PBEsol predicts that Bi4Ni(100) surface (P4/nbm) (6.5-Å-thick slab) has a calculated energy band gap of 0.00 eV.